DFT (PBEsol) run on ordered Ga0.2Al0.8P0.4Sb0.6 [R3m], (10-10) in-plane biaxial strain of -2.25% finished: computed band gap = 0.00 eV
DFT (PBEsol) run on SrHfTa2O8 [Cm] finished: hole mass (harmonic mean over directions) = 2.442 m_e